DFT results

r2SCAN meta-GGA gives Ti(PO4)F (C2/c) a r.m.s. amplitude of vibration of titanium parallel to the a axis at 298 K of 0.066 Å, a Ti rms displacement from equilibrium along b, ⟨u_b²⟩^(1/2), at 298 K of 0.080 Å, an rms vibrational amplitude of titanium in the c direction at 298 K of 0.066 Å, a r.m.s. amplitude of vibration of phosphorus parallel to the a axis at 298 K of 0.064 Å, a P rms displacement from equilibrium along b, ⟨u_b²⟩^(1/2), at 298 K of 0.068 Å and an rms vibrational amplitude of phosphorus in the c direction at 298 K of 0.065 Å.

r2SCAN meta-GGA predicts that the 197Au Mössbauer parameters of tetragonal Au2Pd6Sc (P42/mnm) has a ΔEQ(Au) of -0.99 mm/s, an EFG Vzz (Au) of -9.28 ×10²¹ V/m² and an Au quadrupolar asymmetry parameter ηQ of 0.11.

r2SCAN meta-GGA gives tetragonal ordered Hf0.5Zr0.5CoIrZn (P-4m2) an EFG Vzz (Ir) of 2.11 ×10²¹ V/m², an Ir quadrupolar asymmetry parameter ηQ of 0.78, an absolute value of eQV_zz/h at the iridium nucleus of 41.7 MHz and a max. NQR freq. (Ir) of 22.8 MHz.

r2SCAN meta-GGA gives tetragonal Zn4AuAg3La2 (P-4m2) an EFG Vzz (Au) of 8.65 ×10²¹ V/m² and an Au quadrupolar asymmetry parameter ηQ of 0.00.

r2SCAN meta-GGA gives tetragonal AgIrSrGe (P4/nmm) an absolute value of eQV_zz/h at the iridium nucleus of 327 MHz and a max. NQR freq. (Ir) of 164 MHz.

r2SCAN meta-GGA predicts that monoclinic IrSnTe (P21/c) has an EFG Vzz (Ir) of 14.1 ×10²¹ V/m², an Ir quadrupolar asymmetry parameter ηQ of 0.22, an absolute value of eQV_zz/h at the iridium nucleus of 278 MHz and a max. NQR freq. (Ir) of 140 MHz.

r2SCAN with HSE06 band edges gives Cl on O's site in BaGe2O5 (Cmce) (site 8e at 0.25 0.25 0.25, in the growth that favours it most) a formation energy at the VBM for charge state +1 of -0.52 eV.

HSE06 + SOC predicts that holes in SrP8N14 (Cmcm) has a thermoelectric power (TEP) at 300 K with doping of 1e+18 per cubic centimetre of 621 μV K⁻¹, a thermoelectric power (TEP) at 300 K with doping of 1e+19 per cubic centimetre of 424 μV K⁻¹, a thermoelectric power (TEP) at 300 K with doping of 1e+20 per cubic centimetre of 233 μV K⁻¹ and a thermoelectric power (TEP) at 300 K with doping of 1e+21 per cubic centimetre of 73 μV K⁻¹.

HSE06 + SOC predicts that holes in Ba3SrY2Sb2O12 (R3) has a largest ratio of power factor to scattering time at 600 K of 43 ×10¹⁰ W/(m K² s) and a largest ratio of power factor to scattering time at 900 K of 49 ×10¹⁰ W/(m K² s).

r2SCAN meta-GGA gives the 197Au Mössbauer parameters of tetragonal AuPdY2 (P4/mmm) a ΔEQ(Au) of -0.11 mm/s.

r2SCAN meta-GGA predicts that monoclinic ScYSi2O7 (C2) has a r.m.s. amplitude of vibration of silicon parallel to the a axis at 298 K of 0.059 Å, a Si rms displacement from equilibrium along b, ⟨u_b²⟩^(1/2), at 298 K of 0.065 Å, an rms vibrational amplitude of silicon in the c direction at 298 K of 0.060 Å, a r.m.s. amplitude of vibration of oxygen parallel to the a axis at 298 K of 0.079 Å, an O rms displacement from equilibrium along b, ⟨u_b²⟩^(1/2), at 298 K of 0.086 Å and an rms vibrational amplitude of oxygen in the c direction at 298 K of 0.086 Å.

r2SCAN meta-GGA gives tetragonal Al2Ir2CoMnV2 (P-4m2) a C33 of 238 GPa.